- monoclinic HfO2 (P2_1/c, #14), oxygen divacancy, charge -3, spin 1/2, on the O site with 4 Hf at a mean 2.20 Å and the O site with 4 Hf at a mean 2.20 Å, about Ci symmetry, nucleus: Hf with 5 O at 2.09 to 2.38 Å, 3.17 Å from the atom with the most spin, mean of 2 alike: PBEsol on HSE06 geometries (remark: hardly checked against measurements for such a metal; the orbital term is left out, and may be large; the isotropic part lacks core polarization) isotropic hyperfine coupling constant of ¹⁷⁷Hf 48.1 MHz, ¹⁷⁷Hf anisotropic hyperfine parameter b (A∥ = a + 2b) -3.69 MHz